DFT results

We ran PBEsol on diffusion of the pair of substitutional Mg and a vacancy on Ni sites along the Σ3 (111)[1-10] symmetric tilt grain boundary in CsCl-type NiAl (remark: not checked against measurements) and found that its E_seg relative to the same defect in bulk NiAl (negative = bound) is -0.83 eV.